Simulation summary

clean c-TaN(100) substrate, distorted, after HCl adsorption, coverage 0.65 per nm², reacted: split into Cl (on Ta) and H (on Ta), 1 Cl-H bond opened / vdW-DF2 (remark: the thin slab distorts; the surface is metastable, as it has a lower form) / minimum Cl-Ta distance between adsorbate Cl and surface Ta: 2.43 Å
chlorotrimethylsilane on the clean Ta(110) surface, 0.81 intact molecules per nm² / rev-vdW-DF2 (remark: at best metastable, as a reacted form is lower in r2SCAN+rVV10) / minimum Cl-Ta distance between adsorbate Cl and surface Ta: 2.72 Å
HfCl₄ adsorbate on a clean TaC(100) substrate, 0.78 intact molecules per nm² / r2SCAN+rVV10 / minimum Cl-Ta distance between adsorbate Cl and surface Ta: 2.64 Å / minimum Hf-C distance between adsorbate Hf and surface C: 2.08 Å / largest change in Hf–Cl bond distance upon adsorption: 0.164 Å